First-principles data

Task: estimate the EAM (force field) result for FeTi$_4$ (I4/m, no. 87) ((001)-plane biaxial strain: -0.8%).
Answer: lowest optical phonon frequency at Γ (imaginary shown as negative) 140.7 cm^-1